Ga₃InP₂Sb₂ (space group P3m1, trigonal), -1.5% biaxial strain in the (0001) plane; r²SCAN; ε_zz (z normal to the (0001) plane): 0.612 %
AlBN₂ (space group Pmc2₁, orthorhombic), -3.6% biaxial strain in the (100) plane; HSE; calculated energy band gap: 5.82 eV
As₂La₆PSb₃ (space group C2/m, monoclinic); PET-MAD-S 1.6 (machine-learned potential); B_0: 54 GPa
AuBiCa (space group F-43m, cubic); PBEsol+SOC (remark: without LO-TO splitting); top zone-centre optical mode: 176 cm-1
OPTa (space group P2₁/c, monoclinic); r²SCAN; ρ_calc: 8.786 g/cm^3; mean nearest-neighbour (NN) spacing: 2.155 angstrom; unit-cell edge length a: 5.856 angstrom; unit cell dimension b: 5.639 angstrom; c-axis length: 5.274 angstrom; conventional-cell β: 98.38 °
CsCl-type AlRh, -3% biaxial strain in the (110) plane, other dimensions held; r²SCAN; lowest zone-center optical phonon frequency (negative if imaginary): 305.7 cm-1
Ca₅Mg (space group P-6m2, hexagonal); HSEsol+SOC; mean atomic volume: 39.8 Å3/atom
Ag₂Tl (space group Cm, monoclinic); r²SCAN; ΔH_f: 0.12 eV/atom
Ge₂MgPdSr (space group I-4m2, tetragonal); r²SCAN; intrinsic resistivity at 300 K: 17.0 μΩ cm
HfFe3Al2 (space group Cmmm); GGA-PBEsol; average DOS within approximately ±0.4 eV of the Fermi level: 1.003 states/eV per atom; near-E_F spin polarization: -42.79 %; highest Γ-point phonon frequency of the simulation cell: 363.5 cm-1; maximum atom-resolved spin moment: 0.704 μ_B
CuBiTiS4 (space group Imma); r²SCAN; mean atomic volume: 20.9 Å3/atom
AsCLiO (space group Cmcm, orthorhombic); HSE06+D3(BJ); ΔH_f: -0.41 eV/atom
CaCl₄ (space group P-1, triclinic); GGA-PBEsol; B_0: 15 GPa
Al₂AsIn₂PSb₂ (space group Fmm2, orthorhombic), -1% uniaxial strain along [100]; HSE; unit-cell edge length a: 8.427 angstrom; unit cell dimension b: 8.627 angstrom; c-axis length: 12.22 angstrom; ρ_calc: 4.732 g/cm^3; mean nearest-neighbour (NN) spacing: 2.531 angstrom; shortest P–X distance (X in the first shell): 2.424 angstrom
Ge₂Si₂TaTi (space group Amm2, orthorhombic); PET-MAD-S 1.6 (machine-learned potential); Voigt–Reuss–Hill shear modulus: 89.94 GPa; Young's modulus (Voigt–Reuss–Hill average): 221.9 GPa; Poisson's ratio (Hill): 0.233; v_L (polycrystal): 5.712 km/s; transverse wave speed c_T in a polycrystalline solid: 3.369 km/s; Debye temperature Θ_D from the average sound velocity: 450.4 K
Be₂GeP₄Sn (space group I-4, tetragonal); GGA-PBEsol; B_0: 83 GPa